DFT results

Q: What does ωB97M(2)//PBE0-D3(BJ) give for the gas-phase reaction TiBr3 → TiBr2 + Br?
A: The bond dissociation enthalpy at 298 K is 366.2 kJ mol⁻¹.

Task: estimate the harmonic transition-state theory on rev-vdW-DF2 result for the surface reaction Mo(acac)2(ads) → Mo(CH3C(O)CHC(CH2)O)(acac)(ads) + H(ads) on Mo(321) (acac: acetylacetonate) (remark: this method missed its lab check on barriers).
Answer: log10 of the rate constant of the forward reaction in s⁻¹ at 200 °C 12.9, log10 of the rate constant of the forward reaction in s⁻¹ at 300 °C 13.0, log10 of the rate constant of the forward reaction in s⁻¹ at 400 °C 13.1 and log10 of the reverse reaction rate per site in s⁻¹ at unit coverages and 300 °C 5.0